DFT-PBEsol predicts that trigonal Cd3MnAs2I2 (space group P3m1, no. 156) (ε_[1-100] = -1%, uniaxial) (remark: doubtful) has an average DOS within approximately ±0.2 eV of the Fermi level of 0.137 states/eV per atom and a spin polarisation of the electronic states near the Fermi level of -46.69 %.
PBE+SOC gives tetragonal TaGa3 (space group I4/mmm, no. 139) an average DOS within approximately ±0.2 eV of the Fermi level of 0.181 states/eV per atom and a ⟨vF⟩ of 3.483 10⁵ m/s.